* α-cristobalite SiO2(101) with 4.9 single Si-OH groups per nm², etch step (*O)2SiF2 + H2O(g) → (*O)SiF2(OH) + *OH (H2O breaking the Si-O back bond; once the site has reacted with 1 HF), A = 1.63 nm² per surface cell: transition-state theory on ωB97M-V//r2SCAN+rVV10 (remark: r2SCAN+rVV10 missed its lab check on barriers; a higher saddle may lie on the way) common logarithm of the reaction frequency per free site in s⁻¹ at 25 °C, gas supplied at 1 Torr -10.9, common logarithm of the reaction frequency per free site in s⁻¹ at 250 °C, gas supplied at 1 Torr -5.6, common logarithm of the reaction frequency per free site in s⁻¹ at 600 °C, gas supplied at 1 Torr -2.6, base-10 logarithm of the forward rate constant in s⁻¹ at 25 °C, with the adsorbed state as the initial state -10.2, base-10 logarithm of the forward rate constant in s⁻¹ at 250 °C, with the adsorbed state as the initial state -0.6, base-10 logarithm of the forward rate constant in s⁻¹ at 600 °C, with the adsorbed state as the initial state 4.5
* Si(100) 2×1 with both atoms of every dimer bearing one Cl, etch step (*Ge)2SiCl2 + HCl(g) → (*Ge)SiCl3 + *GeH (HCl breaking the Si-Ge back bond; once the site has reacted with 1 Cl2; Ge in place of three of the site's Si neighbours), A = 1.18 nm² per surface cell: transition-state theory on rev-vdW-DF2//r2SCAN+rVV10 (remark: r2SCAN+rVV10 missed its lab check on barriers; a lower path may exist; includes the strain of a crowded layer) common logarithm of the reaction frequency per free site in s⁻¹ at 25 °C, gas supplied at 1 Torr -22.6, common logarithm of the reaction frequency per free site in s⁻¹ at 250 °C, gas supplied at 1 Torr -12.0, common logarithm of the reaction frequency per free site in s⁻¹ at 600 °C, gas supplied at 1 Torr -6.1, base-10 logarithm of the forward rate constant in s⁻¹ at 25 °C, with the adsorbed state as the initial state -16.5
* H-covered Si0.5Ge0.5(001)-2×1, strained to the lattice of Si (−2.0%), reaction SiH4(g) + H* → SiH3* + H2(g) (exchange with a surface group; the molecule's Si atom gives one of its own H atoms to the leaving group, and takes the surface's) at a surface Si atom, 2.36 nm² cell: transition-state theory on ωB97M-V//r2SCAN+rVV10 (remark: not checked against measurements; one random arrangement of the alloy) log10 of the number of barrier crossings per second per free site from the gas at 1 Torr, 400 °C -11.7, log10 of the number of barrier crossings per second per free site from the gas at 1 Torr, 600 °C -7.7, log10 of the number of barrier crossings per second per free site from the gas at 1 Torr, 800 °C -5.1, log10 of the number of barrier crossings per second per free site from the gas at 1 Torr, 1000 °C -3.3, base-10 logarithm of the rate constant (s⁻¹) at 400 °C, with the adsorbed state as the initial state -4.8, base-10 logarithm of the rate constant (s⁻¹) at 600 °C, with the adsorbed state as the initial state -0.5